At the DFT (r2SCAN) level, Fe1 Sc1 Si2 (Cmce) shows a net magnetic moment μ of 0.01 Bohr magnetons per atom.

According to DFT (r2SCAN), Ce2Ni3OsSi4 (P-4m2) has a net magnetic moment μ of 0.00 Bohr magnetons per atom.

According to DFT (r2SCAN), MgNi2-type HfFe2 has a net magnetic moment μ of 1.23 Bohr magnetons per atom. In the lab, HfFe2 (MgCu2 type, Fd-3m) shows a saturation moment per atom of 0.973 μB.

According to DFT (r2SCAN), K3PuO4 (Cmmm) has a net magnetic moment μ of 0.00 Bohr magnetons per atom.